Simulation summary

tetragonal Cu3AsSe4 in I-42m, +1.6% [001] uniaxial strain; HSE06 (remark: doubtful); calculated direct band gap: 0.370 eV; vs experiment: unstrained Cu3AsSe4 (I-42m): band gap 0.88 eV (298 K)